DFT results

Rh2TaSi in I4/mmm by r²SCAN → colour parameter L* 77, CIE 1976 a* coordinate -1, b* (CIELAB color) 1, metric chroma C*_ab 1
PdPt3B2 in Pm by r²SCAN → Bader partial charge averaged over Pd sites 0.06 e, Bader partial charge averaged over Pt sites -0.28 e, Bader partial charge averaged over B sites 0.39 e
CsYMnSe3 in Cmcm by r2SCAN+rVV10 → net magnetization 0.00 μB/atom
EuMnRhGe2 in I-4m2 by r²SCAN → number of electrons in occupied 4d states per Rh atom 8.4, occupied Rh 4d band centre relative to E_F -2.63 eV, number of electrons in occupied 4s states per Ge atom 1.3, occupied Ge 4s band centre relative to E_F -9.06 eV, number of electrons in occupied 4p states per Ge atom 2.9, occupied Ge 4p band centre relative to E_F -3.07 eV